Computed values

Within transition-state theory on HSE06-D3(BJ)//r2SCAN+rVV10, the reaction PH3(g) → PH2* + H* (dissociative adsorption) at the two atoms of one dimer (bare Si and bare Si) on clean Si(001)-(2×1) surface with a nearby Sn atom in the nearest equivalent top site without a bond to the reaction site (2.36 nm² simulation cell) (remark: r2SCAN+rVV10 missed its lab check on barriers) is found to have a log rate (base 10, s⁻¹ per free site) with the gas at 1 Torr as the initial state, at 1000 °C of 4.6. Within DFT (r2SCAN), O vacancy with added N near the amorphous HfO2/amorphous InGa3Zn2O8 interface (1.0 Å from interface 1 on the amorphous HfO2 side) (remark: one site in one model; a metastable level in HSE06; includes a wider rearrangement of the stack; the same calculation in HSE06 missed its lab check) is found to have an Et − Ev (+2/+1), a-InGa3Zn2O8 of 1.48 eV and an Et − Ev (+1/0), a-InGa3Zn2O8 of 1.42 eV. the gas-phase dissociative ionization e⁻ + BMe → B + CH3⁺ + 2 e⁻ was studied in PBE0-D3(BJ)//ωB97X-D3(BJ) (remark: not checked against measurements), where its reaction threshold energy from thermochemistry at 0 K equals 13.91 eV. Within ωB97X-D3(BJ), the product complex of the gas-phase protolysis NiCp2 + HCl → NiCpCl + CpH (triplet) is found to have an entropy change from the isolated reactants at 298 K and 1 bar of -106.5 J/(mol K), a net Hirshfeld charge on the first reactant moiety of 0.30 e and a net spin population on the first reactant fragment of 1.89. the gas-phase dissociative electron attachment e⁻ + SiCpH3 → SiH3⁻ + Cp was studied in r2SCAN-D4//ωB97X-D3(BJ) (remark: not checked against measurements), where its reaction threshold energy from thermochemistry at 0 K equals 1.44 eV. A Zn atom (bonded to 4 O at 1.85 to 2.16 Å) in amorphous InGaZnO4 of low density (5.24 g/cm³) (defect-free, quenched sample 7) was studied in r2SCAN with semicore states (remark: such values missed their lab check; a learned potential made the glass; the sign means little, as η is near 1), where its C_Q(⁶⁷Zn) equals 28.4 MHz. B on C's site next to interstitial H in C (Fd-3m) (in its lowest form at each charge) was studied in hybrid DFT (HSE06) (remark: the pair may not be bound), where its ΔE^f (q = -2, EF = Ev, hydrostatic, ΔV/V0 = -1.5%) equals 325 meV, its ΔE^f (q = -2, EF = Ev, hydrostatic, ΔV/V0 = +1.5%) equals -321 meV, its E_f(ε) − E_f(0) for charge state q = -2 with EF at the VBM, biaxial strain ε = -2% in the (001) plane, most favorable orientation equals 393 meV, its formation energy at -1% strain under [110] uniaxial stress relative to the unstrained crystal, charge state -2, energetically most favourable orientation, Fermi level at the valence band maximum equals -49 meV and its formation energy at +1% strain under [110] uniaxial stress relative to the unstrained crystal, charge state -2, energetically most favourable orientation, Fermi level at the valence band maximum equals -462 meV. Within RPBE//rev-vdW-DF2, MoH((CH3)3CN)2Cl adsorbed on Mo(110) (remark: the same calculation in rev-vdW-DF2 missed its lab check; a ligand is bound by another atom than usual) is found to have a formation energy relative to Mo(s), CH4(g), NH3(g), HCl(g) and H2(g) of 5.36 eV.